First-principles data

Calculations on tetrakis(tert-butoxo)hafnium adsorbed on a full inhibitor layer of ethanol (bound by EtOH → C2H5O* + ½ H2; 4.7 per nm²) on clean (111) facet of Cu (1.48 nm² periodic slab, gas held at 10 Pa) with transition-state theory on r2SCAN+rVV10 (remark: not checked against measurements; the inhibitors move aside, over an unknown barrier; with estimated vibrations) yield a log10 of the equilibrium fractional coverage by the intact molecule at 250 °C, ignoring reactions of -9.0. With RPBE + defect scattering theory, we obtain for Cl on Rh's site in RhAl (Pm-3m) (remark: not checked against measurements) a residual resistivity increase per at.% of defects, dilute limit of 44.8 μΩ cm per at.%.